First-principles data

With SevenNet-0 (machine-learned potential), we obtain for Ba₂FInO₃ in P4/nmm, no. 129 (remark: without LO-TO splitting) a top zone-centre optical mode of 521 cm-1.
Calculations on Bi₂S₂Te in C2/m, no. 12 (-0.75% [100] uniaxial strain) with HSE06+D3(BJ) yield a cell volume per atom of 27 Å³ per atom.
With HSE06, we obtain for O₂Te in Ima2, no. 46 a calculated energy gap of 3.7 eV. As measured, O2Te (α, P41212) has an optical gap of 3.75 eV.
Calculations on Ba₃SSe₂ in Immm, no. 71 with PBEsol yield a ΔH_f of -2.1 eV per atom.
Calculations on Zr7Mo in P4/mmm with MS-B86bl yield a DOS near E_F (about ±0.2 eV) of 1.560 states/eV per atom.
Calculations on C₄Ge₂Si₅Sn in P3m1, no. 156 with PBEsol yield a ΔH_f of 0.3 eV per atom.
Calculations on Al₃V₂ in C2/m, no. 12 (+2% strain along the [001] axis, no transverse cell relaxation) with PET-OMAD-S (machine-learned potential) yield an E_strain of 4.161 meV per atom and a uniaxial stress (tension positive) of 4.587 GPa.
With PBEsol+D3(BJ), we obtain for Ag₄GaInZn₂ in Cmmm, no. 65 a cell volume per atom of 16 Å³ per atom.
With r2SCAN, we obtain for Au₃In₂Ni in P3̄m1, no. 164 a lowest ω_opt(Γ) (< 0 if imaginary) of -31.57 cm-1.
With r2SCAN, we obtain for MgSc3O in Pm-3m (+4.5% shear strain between [110] and [001]) a lowest ω_opt(Γ) (< 0 if imaginary) of 202.2 cm-1.
Calculations on ordered GeS₀.₈Te₀.₂ in R3̄m, no. 166 with HISS (remark: doubtful) yield a directionally averaged hole effective mass (harmonic mean) of 0.049 m0.
With SevenNet-l3i5 (machine-learned potential), we obtain for Au₄BaSn₂Sr₃ in C2, no. 5 a polycrystalline transverse sound velocity of 1.198 km s⁻¹ and a θ_D from the mean sound velocity of 130.2 K.
With HSE06, we obtain for CuNiSi₂Zr in I4̄m2, no. 119 (+2.4% [100] uniaxial strain) a calculated energy gap of 0.0 eV.
With r2SCAN, we obtain for Al₃Pt₂TiW₂ in P4mm, no. 99 a cell volume per atom of 15 Å³ per atom.
With vdW-DF2, we obtain for Au₅GaSb in P4/mmm, no. 123 a DOS near E_F (about ±0.2 eV) of 0.314 states/eV per atom.
Calculations on AsBi₇S₁₂ in Pm, no. 6 with r2SCAN+D3(BJ) yield a crystallographic density D_x of 6.457 g/cc, a ⟨d_NN⟩ of 2.600 Å, a length of lattice vector a of 11.11 Å, a unit cell dimension b of 3.932 Å, a unit cell dimension c of 11.32 Å and a conventional unit-cell parameter β of 90.84 deg.